- Sr₂TiPd₃As₄ (P4̄m2, no. 115), neutral palladium-on-titanium antisite (PdTi), 40-atom supercell: HSEsol density of states within about 0.4 eV of the Fermi energy 0.299 states/eV per atom
- Mg₂Ir₂Al (Immm, no. 71), neutral iridium vacancy (VIr), 30-atom supercell: DFT-LDA density of states within about 0.4 eV of the Fermi energy 0.382 states/eV per atom
- SrPdPO₅ (C2/c, no. 15), neutral oxygen vacancy (VO) (site 3 of 3), 32-atom supercell: r2SCAN meta-GGA density of states within about 0.4 eV of the Fermi energy 0.276 states/eV per atom
- CoPtZn₂ (Fm3̄m, no. 225), copper atom occupying a zinc lattice site (CuZn), 1 of 16 replaced: r2SCAN meta-GGA density of states within about 0.4 eV of the Fermi energy 0.451 states/eV per atom
- Zr₅Si₃N (P6₃/mcm, no. 193), antimony atom occupying a silicon lattice site (SbSi), 1 of 12 replaced: r2SCAN meta-GGA density of states within about 0.4 eV of the Fermi energy 0.399 states/eV per atom
- Y₄Au₃Al (Pmm2, no. 25), indium atom occupying a gold lattice site (InAu) (site 1 of 3), 1 of 12 replaced: DFT-LDA density of states within about 0.4 eV of the Fermi energy 0.872 states/eV per atom
- Ba₂SrMgO (P4/mmm, no. 123), neutral barium-on-magnesium antisite (BaMg), 30-atom supercell: DFT-LDA density of states within about 0.4 eV of the Fermi energy 0.790 states/eV per atom
- Ti₂PtNiAl₂ (P6̄m2, no. 187), neutral aluminum-on-platinum antisite (AlPt), 36-atom supercell: DFT (PBEsol) density of states within about 0.4 eV of the Fermi energy 0.749 states/eV per atom